Formula; Case; Theory; Remark; Result
Sb-doped 4H-SiC (P6₃mc, 1.56% of C sites substituted, 7.6×10²⁰ cm⁻³); r2SCAN cell dimensions of the dopant-free crystal, periodic neutral dopants, h site 4-fold coordinated by Si, local point group 3m, spin-orbit effects excluded; DFT-r2SCAN; "not checked against measurements; another form is close in energy, and other methods may prefer it"; "change in energy on doping of the lowest level arising from the conduction band edge splitting -0.359 eV; CB-edge spectral weight in the lowest split level 24 %; change in energy on doping of the second-lowest level arising from the conduction band edge splitting 0.007 eV; unfolded spectral weight of the second-lowest component of the split conduction band minimum 66 %"
F-43m 3C-SiC with In impurities filling 6.25% of the C sites (N_In = 3.0×10²¹ cm⁻³); periodic dopants in charge state q = 0, undoped lattice parameters from r2SCAN, w/o SOC; HSE06 on r²SCAN geometries; "not checked against measurements; the conduction band edge is ill-defined"; "change in energy on doping of the lowest level arising from the conduction band edge splitting -0.619 eV; CB-edge spectral weight in the lowest split level 26 %; change in energy on doping of the second-lowest level arising from the conduction band edge splitting 0.334 eV; unfolded spectral weight of the second-lowest component of the split conduction band minimum 63 %"
heavily Sn-doped 4H-SiC (P6_3mc) with 2.08% substitution on the C sublattice (1.0×10²¹ cm⁻³); r2SCAN cell dimensions of the dopant-free crystal, periodic neutral dopants, h site 4-fold coordinated by Si, local point group 3m, spin-orbit effects excluded; TASK on r²SCAN geometries; "not checked against measurements; another form is close in energy, and other methods may prefer it"; "change in energy on doping of the lowest level arising from the conduction band edge splitting -0.286 eV; CB-edge spectral weight in the lowest split level 27 %; change in energy on doping of the second-lowest level arising from the conduction band edge splitting 0.050 eV; unfolded spectral weight of the second-lowest component of the split conduction band minimum 68 %"
2H-WS2 (P63/mmc) with Br on 1% of the S sites (3.7×10²⁰ cm⁻³); bulk layered crystal, periodic array of neutral dopants, at the undoped r2SCAN+rVV10 lattice, no spin-orbit coupling; r²SCAN on r²SCAN+rVV10 geometries; "not checked against measurements; its carriers are neither clearly free nor bound; the conduction band edge is ill-defined"; "change in energy on doping of the lowest level arising from the conduction band edge splitting -0.095 eV; CB-edge spectral weight in the lowest split level 68 %; change in energy on doping of the second-lowest level arising from the conduction band edge splitting 0.042 eV; unfolded spectral weight of the second-lowest component of the split conduction band minimum 24 %"
4H-SiC (P63mc) with Ga on 2.78% of the Si sites (1.3×10²¹ cm⁻³); periodic array of neutral dopants, site beside 4 C (hexagonal), at the undoped r2SCAN lattice, site symmetry 3m, no spin-orbit coupling; LAK on r²SCAN geometries; "not checked against measurements; another form is close in energy, and other methods may prefer it"; "change in energy on doping of the lowest level arising from the conduction band edge splitting 0.064 eV; CB-edge spectral weight in the lowest split level 85 %; change in energy on doping of the second-lowest level arising from the conduction band edge splitting 0.270 eV; unfolded spectral weight of the second-lowest component of the split conduction band minimum 14 %"
heavily doped SiGe (F-43m) with 3.12% substitution of Si by Bi ([Bi] = 7.3×10²⁰ cm⁻³); ordered alloy, periodic dopants in charge state q = 0, undoped lattice parameters from r2SCAN, w/o SOC; TASK on r²SCAN geometries; not checked against measurements; "change in energy on doping of the lowest level arising from the conduction band edge splitting -0.109 eV; CB-edge spectral weight in the lowest split level 77 %; change in energy on doping of the second-lowest level arising from the conduction band edge splitting 0.053 eV; unfolded spectral weight of the second-lowest component of the split conduction band minimum 17 %"
3C-SiC (F-43m) with N on 1.56% of the Si sites (7.6×10²⁰ cm⁻³); periodic array of neutral dopants, at the undoped r2SCAN lattice, site symmetry 3m, no spin-orbit coupling; TASK on r²SCAN geometries; not checked against measurements; "doping-induced shift of the lowest level of the split conduction band edge (minority spin) -0.084 eV; weight of the conduction band minimum (CBM) state in its lowest split level, minority spin 21 %; energy shift on doping of the second-lowest component of the split conduction band minimum in the minority-spin channel 0.075 eV; 2nd-lowest Ec sublevel spectral weight (minority spin) 66 %; shift on doping of the third-lowest level into which the conduction band edge splits (minority spin) 0.247 eV; spectral weight of the third-lowest level into which the conduction band edge splits (minority spin) 10 %"
heavily Bi-doped 4H-SiC (P6_3mc) with 2.08% substitution on the C sublattice (1.0×10²¹ cm⁻³); r2SCAN cell dimensions of the dopant-free crystal, periodic neutral dopants, h site 4-fold coordinated by Si, local point group 3m, spin-orbit effects excluded; TASK on r²SCAN geometries; "not checked against measurements; another form is close in energy, and other methods may prefer it; its carriers are neither clearly free nor bound; the conduction band edge is ill-defined"; "change in energy on doping of the lowest level arising from the conduction band edge splitting -0.666 eV; CB-edge spectral weight in the lowest split level 20 %; change in energy on doping of the second-lowest level arising from the conduction band edge splitting -0.128 eV; unfolded spectral weight of the second-lowest component of the split conduction band minimum 10 %; energy change from undoped to doped crystal for the third-lowest sublevel of the conduction band minimum 0.044 eV; spectral weight of the third-lowest level into which the conduction band edge splits 64 %"